DFT results

## rhombohedral IGZO (ZnInGaO₄) [R3m], Al_Zn center, ordered model, charge +1, no free-carrier scattering, 1e20 defects/cm³
PBEsol (partly with r²SCAN force constants) + T-matrix and Boltzmann transport results
remark: the same calculation in r2SCAN missed its lab check on dopants that give free carriers; the defect's scattering is probably a little low; the real, disordered material conducts heat much less well
mean phonon-defect scattering rate (0.5 THz): 0.012 ns⁻¹
mean phonon-defect scattering rate (1 THz): 0.21 ns⁻¹
mean phonon-defect scattering rate (1.5 THz): 1.5 ns⁻¹

## F-covered Ta(110) (0.8 F atoms per nm² on the terrace), etch step *Ta + *F → TaF(g) (the Ta is an adatom, and takes F from the terrace), 1.23 nm² cell
r²SCAN+rVV10 results
remark: not checked against measurements; a higher saddle may lie on the way
activation barrier: 0.79 eV
reverse barrier (from the adsorbed products): 0.63 eV

## bond-breaking step CH₃CH₂I* → C₂H₅* + iodine adatom on molybdenum (110) with a preadsorbed CH₂CHCHCH₂ density of 1.8 nm⁻², 1.12 nm² cell
rev-vdW-DF2 results
remark: this method missed its lab check on clean surfaces' barriers; the layer has a lower arrangement that the search missed; any barrier to entering the layer is left out; the saddle is mainly another motion than the bond's breaking; further bonds break past the saddle
energy of the transition state relative to the gas-phase reactant: -1.07 eV

## 4H-SiC(0001), with one OH on each top Si atom, band of the bend of OH bonded to Hf and Si (2 modes per cell) at the reacting site after the step O-H* + HfCl4 → O-HfCl3* + HCl, 1.0 nm² cell
DFT-PBEsol results
remark: an idealized termination; the product may have lower forms
harmonic wavenumber (intensity-weighted mean): 1089 cm-1

## hexagonal tungsten monocarbide (WC) [P6̄m2], freestanding 1.28 nm (0001) film, 9 atomic layers, both faces W-terminated, with 6.8 N atoms/nm² adsorbed in an ordered layer on the top face
PBEsol on rescaled r²SCAN geometries results
remark: not checked against measurements
adsorption energy per N atom (against ½ N2, negative if bound, without zero-point energy): -1.98 eV

## reaction Rh(MeCp)(chd)* → Rh(cyclo[CH2CHCHCHCHCH])(MeCp)* + H* on Rh(211) precovered with 7.3 CO per nm², 1.78 nm² cell, chd: 1,3-cyclohexadiene
RPBE//rev-vdW-DF2 results
remark: the barrier may be too low, as DFT didn't follow the whole path; the clean surface's value is doubtful
energy of the transition state less that on the clean surface, both relative to the gas: 1.99 eV

## Ge(100)-(2×1), with one Cl on each dimer atom, etch step (*Ge)2GeCl2 + HF(g) → (*Ge)GeCl2F + *GeH (HF breaking the Ge-Ge back bond; once the site has reacted with 1 Cl2), 1.28 nm² cell
r²SCAN+rVV10 results
remark: not checked against measurements; includes the strain of a crowded layer
adsorption energy before reaction (negative if bound): -0.39 eV
reaction energy (from the separated reactants to the product): -0.81 eV

## aqueous conversion of [Ti(C2H4NO2)(OH)(H2O)3]²⁺ (distorted octahedral, singlet, ligand bound by 1 O on N and 1 carbonyl O, protonated at amide N) to [Ti(C2H4NO2)(OH)(H2O)4]²⁺ (pentagonal bipyramidal, singlet, ligand bound by 1 O on N and 1 carbonyl O, protonated at amide N), balanced by liquid water; ligand, in any protonation state: acetohydroxamate
PBE0-D3(BJ)/SMD//B3LYP-D4 with no outer waters results
remark: not checked against measurements
standard Gibbs energy change at 25 °C: 11.7 kJ/mol

## the aqueous cleavage of the Si-Si bond of Si(OH)-Si at a corner of a ten-atom cage cut from silicon and capped with H, as on a (111) face (a cluster model of silicon) by NH2O⁻, 3 further explicit waters, etchant at 1 mol/L, associative path
r²SCAN-D4/SMD//B3LYP-D4 results
remark: this method missed its lab check; no saddle was found, so a constrained structure stands in for it
Gibbs energy of the second transition state relative to the separated reactants (Si-Si breaks, 25 °C): 20.0 kJ/mol

## cubic carbon (C) [Fd3̄m], O_C-Sn_C, charge +1, spin 1/2, about Cs symmetry, nucleus: C with 3 C at 1.49 to 1.51 Å, with the most spin
DFT-HSE06 results
isotropic ¹³C hyperfine coupling a: 128 MHz
axial ¹³C hyperfine coupling b (A∥ = a + 2b): 73.1 MHz
net spin on the atom (in its Voronoi cell): 0.631 electrons
net s spin on the atom (in its PAW sphere): 0.031 electrons
net p spin on the atom (in its PAW sphere): 0.399 electrons

## cubic IrAl [Pm3̄m], vacancy-assisted tungsten migration, on Al's site, paired with a vacancy of Al
DFT-r2SCAN results
Bader charge of W (at the transition state): 1.18 e
magnetic moment of W (at the transition state): 0.69 μB
relaxation volume (at the transition state): 8.0 Å³
shortest W-Ir distance (at the transition state): 2.29 Å

## (Mg, Hf)-codoped wurtzite AlN (25% and 25% of cation sites, respectively) with consecutive basal planes filled in turn by the dopants, stress-free, Al24Mg12Hf12N48 cell
r²SCAN+rVV10 results
static permittivity perpendicular to c (at fixed strain): 9.40
static permittivity along c (at fixed strain): 10.38